Computed values

Within DFT-PBEsol, a neutral tellurium-on-tin antisite defect (Te_Sn) (next to 5 S and 1 Te) in Pt₂S₇Sn₂Te in Cm, monoclinic (24-atom cell, from the pure elements) is found to have a ΔEf of 1.61 eV. Within MACE-MPA-0 (machine-learned potential), a neutral zirconium vacancy (V_Zr) in AlNi₆Zr in P4/mmm, tetragonal (32-atom cell, from the pure elements) is found to have a ΔEf of 4.06 eV. Within DFT-HSE06, a neutral oxygen vacancy (V_O) in a sheet of scandium oxybromide (24-atom cell, from the pure elements) (remark: doubtful: it includes the strain energy of another functional's geometry) is found to have a ΔEf of 6.69 eV. Within PET-OMAD-S (machine-learned potential), a neutral iridium-on-niobium antisite defect (Ir_Nb) (12-fold site) in IrNb₄Ru₅ in P-1, triclinic (30-atom cell, from the pure elements) is found to have a ΔEf of 0.73 eV. A neutral Nb-on-Ir antisite in Ti3Nb3Ir2 in R32 (32-atom cell, from the pure elements) was studied in MS-PBEl (remark: doubtful: it includes the strain energy of another functional's geometry), where its ΔEf equals 2.82 eV. Within PET-MAD-S 1.6 (machine-learned potential), a neutral C vacancy (next to 3 Ta and 3 Ti) in Ta2Ti3C5 in R-3m (40-atom cell, from the pure elements) is found to have a ΔEf of 1.08 eV. A neutral Se vacancy in Cd2Zn2S3Se in P2 (32-atom cell, from the pure elements) was studied in r²SCAN+D3(BJ)-ATM, where its ΔEf equals 3.09 eV. Within DFT-r2SCAN, a neutral nickel-on-chromium antisite defect (Ni_Cr) in CrNi₃Te₄ in P-43m, cubic (32-atom cell, from the pure elements) (remark: doubtful) is found to have a ΔEf of 0.09 eV. A neutral iron vacancy (V_Fe) in CrFe₃Nb₂ in R-3m, rhombohedral (24-atom cell, from the pure elements) was studied in DFT-r2SCAN (remark: doubtful: the cells may be in different spin or electronic states, so their differences needn't come from the stated change), where its ΔEf equals -0.57 eV. A neutral hafnium-on-zirconium antisite defect (Hf_Zr) (site 2 of 4) in HfSe₇Te₃Zr₄ in P3m1, trigonal (45-atom cell, from the pure elements) was studied in HSE06+D3(BJ) (remark: doubtful: it includes the strain energy of another functional's geometry), where its ΔEf equals 0.11 eV. A neutral indium vacancy (V_In) in IInTe in C2/m, monoclinic (36-atom cell, from the pure elements) was studied in r²SCAN+D3(BJ)-ATM (remark: doubtful: it includes the strain energy of another functional's geometry), where its ΔEf equals 2.89 eV. Within HSE06+D3(BJ), a neutral hafnium vacancy (V_Hf) (site 1 of 2) in Hf₂SSe₇Ta₂ in P3m1, trigonal (36-atom cell, from the pure elements) (remark: doubtful: it includes the strain energy of another functional's geometry) is found to have a ΔEf of 7.93 eV. Within rVV10, neutral interstitial zirconium (Zrᵢ) in HfS₆TaZr in P312, trigonal (27-atom cell, from the pure elements) is found to have a ΔEf of -1.75 eV. A neutral Cr vacancy in Ti3Cr2C2N3 in R-3m (40-atom cell, from the pure elements) was studied in DFT-PBEsol, where its ΔEf equals 2.41 eV. Within r²SCAN+rVV10, a neutral titanium vacancy (V_Ti) in Co₃Ru₃TiW in P4mm, tetragonal (32-atom cell, from the pure elements) is found to have a ΔEf of 4.39 eV. Within BEEF-vdW, neutral interstitial oxygen (Oᵢ) in In₂OY₆ in Fm-3m, cubic (36-atom cell, from the pure elements) (remark: doubtful: it includes the strain energy of another functional's geometry) is found to have a ΔEf of -6.53 eV. A neutral zinc-on-magnesium antisite defect (Zn_Mg) (site 3 of 3) in CdMg₃S₆Zn₂ in Cm, monoclinic (36-atom cell, from the pure elements) was studied in r²SCAN+D3(BJ)-ATM, where its ΔEf equals 1.37 eV. Within DFT-PBEsol, a neutral nitrogen vacancy (V_N) (next to 3 Ge and 1 In) in Ge₃In₂N₈Zn₃ in Cmm2, orthorhombic (32-atom cell, from the pure elements) is found to have a ΔEf of 1.83 eV. Within MACE-MPA-0 (machine-learned potential), a neutral tantalum-on-palladium antisite defect (Ta_Pd) (site 4 of 4) in Pd₉TaY₂ in P4/mmm, tetragonal (24-atom cell, from the pure elements) is found to have a ΔEf of 1.88 eV. A neutral Zn vacancy (next to 2 Zn) in Sr3Zn3Al in P-1 (28-atom cell, from the pure elements) was studied in MACE-MPA-0 (machine-learned potential), where its ΔEf equals 0.74 eV. Within DFT-HSE06, a neutral gold-on-niobium antisite defect (Au_Nb) in AuNbTi in P4/nmm, tetragonal (24-atom cell, from the pure elements) (remark: doubtful: it includes the strain energy of another functional's geometry) is found to have a ΔEf of -0.34 eV. A neutral sulfur-on-tellurium antisite defect (S_Te) (next to 3 W) in S₃TeVW in P3m1, trigonal (36-atom cell, from the pure elements) was studied in SCAN+rVV10 (remark: doubtful: it includes the strain energy of another functional's geometry), where its ΔEf equals -1.53 eV. A neutral magnesium vacancy (V_Mg) in MgMoPd₆ in P4/mmm, tetragonal (32-atom cell, from the pure elements) was studied in DFT-PBEsol, where its ΔEf equals 3.20 eV. Within DFT-PBEsol, a neutral cobalt vacancy (V_Co) in Al₄CoNiRu₂ in P4/mmm, tetragonal (32-atom cell, from the pure elements) is found to have a ΔEf of 2.09 eV.